Task: estimate the HSE06-D3(BJ)//r2SCAN+rVV10 result for the etch step (*Ge)Si(OH)3 + HCl(g) → *GeH + SiCl(OH)3(g) (HCl breaking the last Si-Ge back bond) on Ge(111):H (1 H per top Ge) (supercell cross-section 1.25 nm²) (remark: not checked against measurements).
Answer: adsorption energy E_ads before reaction (negative = exothermic) -0.39 eV, ΔE (separated reactants → separated products) -0.44 eV, adsorbed product complex energy with respect to the isolated reactants -0.81 eV and desorption energy of the gas-phase product 0.37 eV

Task: estimate the r2SCAN+rVV10 result for zb-AlN:Sb with Sb on 8.33% of cation sites (σ = 0, single SQS configuration, Al₄₄Sb₄N₄₈) (remark: not checked against measurements).
Answer: a-axis lattice constant 4.426 Å